Within r²SCAN, CrPd2Cu (P4/mmm) is found to have an elastic constant (C11) of 219 GPa, an elastic constant (C12) of 114 GPa, an elastic constant (C13) of 143 GPa, an elastic constant (C33) of 192 GPa, an elastic constant (C44) of 93.1 GPa and an elastic constant (C66) of 70.1 GPa.
Ba2Ag5Zn5 (Amm2, No. 38) was studied in r²SCAN, where its formation energy equals -0.23 eV per atom.